Calculated properties

When Pt3Co3Re2MnV3 [P-1, #2] is calculated with r2SCAN (remark: doubtful), the bulk modulus is 209 GPa.

We ran r2SCAN on ZrCaP(100) surface [P4/nmm, #129] (14.4 Å thick) and found that its vacuum work function is 3.46 eV.

We ran HSE06 on CuNb2CS2(11-20) surface [P3m1, #156] (6.6 Å thick) and found that its vacuum work function is 4.56 eV.

We ran PBEsol on La4SrSe5 [I4/mmm, #139] (remark: without LO-TO splitting) and found that its highest optical phonon frequency at Γ is 185 cm^-1.

When an Al dopant on a B site (4-fold site) in VB3 [C2/m, #12] (1/18 substitution) is calculated with r2SCAN, the lattice parameter a is 7.752 angstrom, the lattice parameter b is 2.982 angstrom, the unit-cell edge length c is 5.938 angstrom, the average bond length at the dopant site (4 nearest neighbors) is 2.091 angstrom and the change in cell volume per atom is 5.059 %.

When the (010) surface of V5Si [Cmmm] (12.2 Å film) is calculated with r²SCAN+D3(BJ)-ATM, the mean density of states in a window of roughly ±0.2 eV centred on EF is 1.063 states/eV per atom.

We ran DSH on a Se dopant on a Cu site in chalcopyrite GaCuTe2 [I-42d, #122] (1/16 substitution) (remark: doubtful) and found that its calculated largest eigenvalue gap in the neighborhood of the Fermi level is 0.822 eV. As measured, undoped GaCuTe2 (chalcopyrite, I-42d) has a band gap of 1.18 eV.

When Zn substituting for Cu (next to 8 Al and 2 Ru) in RuIrCu2Al8 [P422] (1 in 8) is calculated with MS1, the mean density of states in a window of roughly ±0.4 eV centred on EF is 0.428 states/eV per atom.